Computed values

| crystal | space group | method | heat of formation [eV per atom] |
|---|---|---|---|
| In2SnS2Te2 | R3m | rVV10 | -0.40 |